We ran PBEsol on Cs2Se (space group Pnma) (started as Pnma) and found that its structural energy difference relative to the Fdd2 form is -63.47 meV/atom. When cristobalite-like germanium diselenide (space group #122) is calculated with r²SCAN (remark: doubtful: it includes the strain energy of another functional's geometry), the structural energy difference relative to the Fdd2 form is 0.450 meV/atom.